Simulation summary

Within RPBE, a (001) slab of tetragonal PrRuSi (space group P4/nmm, No. 129) is found to have an E_a(H2(g) dissociative adsorption, RPBE) of 0.36 eV, a RPBE energy of H2 fragments coadsorbed on neighboring sites of -0.17 eV and a H2 dissociation TS energy (RPBE) of 0.36 eV.

A (010) slab of orthorhombic AlB3CdFe3 (space group Cmcm, No. 63) was studied in RPBE (remark: on (010), nearest to Cd), where its E_a(H2(g) dissociative adsorption, RPBE) equals 1.72 eV, its H2 dissociation TS energy (RPBE) equals 1.72 eV and its RPBE energy of H2 fragments coadsorbed on neighboring sites equals 0.88 eV.

Within RPBE, a (011) slab of orthorhombic Cu4Ge4Nd3 (space group Immm, No. 71) is found to have an E_a(H2(g) dissociative adsorption, RPBE) of 0.47 eV, a H2 dissociation TS energy (RPBE) of 0.47 eV and a RPBE energy of H2 fragments coadsorbed on neighboring sites of 0.33 eV.

Within RPBE, a (112) slab of tetragonal CuGa5Ti2 (space group P4/mmm, No. 123) is found to have an E_a(H2(g) dissociative adsorption, RPBE) of 0.22 eV, a RPBE activation energy for H2* dissociation of 0.49 eV, a H2 dissociation TS energy (RPBE) of 0.22 eV, a RPBE molecular adsorption energy of H2 of -0.27 eV and a RPBE energy of H2 fragments coadsorbed on neighboring sites of -0.47 eV.

Within RPBE, a (001) slab of tetragonal Pt5SiTa (space group P4/mmm, No. 123) (remark: on (001), nearest to Pt) is found to have an E_a(H2(g) dissociative adsorption, RPBE) of 0.88 eV, a H2 dissociation TS energy (RPBE) of 0.88 eV and a RPBE energy of H2 fragments coadsorbed on neighboring sites of 0.20 eV.

Within RPBE, a (110) slab of tetragonal CGdNTh (space group P4/mmm, No. 123) is found to have an E_a(H2(g) dissociative adsorption, RPBE) of 0.22 eV, a RPBE energy of H2 fragments coadsorbed on neighboring sites of -0.38 eV and a H2 dissociation TS energy (RPBE) of 0.22 eV.

Within RPBE, a (103) slab of tetragonal Ge2Pd2Y (space group I4/mmm, No. 139) (remark: on (103), nearest to Ge) is found to have an E_a(H2(g) dissociative adsorption, RPBE) of 0.68 eV, a RPBE activation energy for H2* dissociation of 0.76 eV, a H2 dissociation TS energy (RPBE) of 0.68 eV and a RPBE energy of H2 fragments coadsorbed on neighboring sites of 0.22 eV.

Within RPBE, the (130) surface of Zr3AlN (space group Cmcm) is found to have an E_a(H2(g) dissociative adsorption, RPBE) of 0.00 eV, a RPBE activation energy for H2* dissociation of 0.12 eV, a H2 dissociation TS energy (RPBE) of -0.10 eV, a RPBE molecular adsorption energy of H2 of -0.22 eV and a RPBE energy of H2 fragments coadsorbed on neighboring sites of -1.38 eV.